{"formula": "hexagonal YPu2", "sg": "P6/mmm", "xc": "r2SCAN meta-GGA", "lead of parallel spins over the best other order [meV per magnetic atom]": -96}